Calculated properties

tetragonal barium metatitanate, -0.5% biaxial strain in the (001) plane by GGA-PBEsol → strain normal to the (001) plane 0.692 %
LaFe2P2 in I4/mmm by RPBE → volume 16.3 Å³ per atom